Compound  Space group  Method  Rigidity modulus [GPa]  Young's modulus [GPa]
orthorhombic CuAsSe  #60  r2SCAN+rVV10  29  76